rev-vdW-DF2 gives O2 adsorbed on Ru(0001) precovered with 2.9 CH2CHCH2 per nm² (1.02 nm² cell) (remark: an adsorbed state may be short-lived) a smallest bond length between O of the adsorbate and Ru of the surface of 1.98 Å and a r(O–O) within the adsorbate of 1.45 Å.